reaction InCl(PH3)(g) + e⁻ → In(PH3)(g) + Cl⁻(g) by B2GP-PLYP-D3(BJ)//ωB97X-D3(BJ) (remark: not checked against measurements) → thermochemical reaction threshold ΔE(0 K) 0.97 eV
sapphire (aluminium oxide), iridium incorporated on the aluminum sublattice, spin magnetic moments of 1 and 2 μB in charge states -1 and -2, respectively by HSE06 (remark: one charge is never the lowest (negative U); the spin is unsure) → ε(−2/−1) − Ev 7.10 eV, Ec − ε(−2/−1) 1.02 eV